Calculated properties

formula  space group  system  method  remark  result
t-Hf0.75Zr0.25O2:Ca (P42/nmc) with 3.12% Ca on the cation sublattice and 1.56% charge-compensating V_O on the O sublattice  -  fully relaxed Hf23Zr8CaO63 supercell, one special quasi-random structure  r2SCAN+rVV10  not checked against measurements  theoretical band gap Eg (counting any defect levels) 4.66 eV
gaseous SbCl2(NEtMe)  -  name: dichloro(ethylmethylamido)antimony  binary-encounter-Bethe (BEB) theory on Hartree-Fock orbitals with an ωB97M-V threshold  not checked against measurements  total electron ionization cross section at 70 eV 20.2 Å²; total electron ionization cross section at 100 eV 19.5 Å²; total electron ionization cross section at 200 eV 15.2 Å²; total electron ionization cross section at 500 eV 8.76 Å²; total electron ionization cross section at 1000 eV 5.27 Å²
Al  Fm-3m  Ge randomly substituted for Al, defect-to-lattice-site ratio 25.0:100  PBEsol  -  N(EF) 0.41 states/(eV atom)
wurtzite GaN  -  defect pair of substitutional Fe on the Ga site and substitutional Li on the Ga site, charge -1, spin 3, about Cs symmetry, nucleus: Ga with 4 N at 1.90 to 1.98 Å, 3.15 Å from the atom with the most spin, mean of 2 alike  PBEsol on HSE06 geometries  a state with opposed spins is lower; not HSE06's ground state; not a gapped ground state in this method  nuclear quadrupole coupling constant (NQCC) of gallium-69 -13.1 MHz; spin density integrated over the atom's Voronoi cell 0.025 electrons